Crystal, System, Functional, Remark, Result
wurtzite AlN with 16.7% Zn and 16.7% Zr on the cation sublattice, "(0001)-oriented film at -2% biaxial strain, single Al₃₂Zn₈Zr₈N₄₈ special quasirandom structure, monodomain", LDA, not checked against measurements, "piezoelectric constant e33 1.76 C/m²; piezoelectric constant e31 -0.82 C/m²; piezoelectric constant e15 -0.54 C/m²; piezoelectric constant e31,f of a clamped film -1.60 C/m²"
"Hf₀.₅Zr₀.₅O₂:Sr (Pca2₁, 6.25% cation-site substitution, 3.12% of O sites vacant for charge balance)", "(111) film, +2% biaxial strain, Hf₁₅Zr₁₅Sr₂O₆₂ SQS cell, single domain, axis 1 = long axis, axis 3 ∥ P (fluorite reference)", r2SCAN, not checked against measurements; the polar phase is strongly distorted, piezoelectric constant e33 -1.67 C/m²; piezoelectric constant e31 -2.22 C/m²; piezoelectric constant e32 -2.27 C/m²; piezoelectric constant e15 -0.46 C/m²; piezoelectric constant e24 0.48 C/m²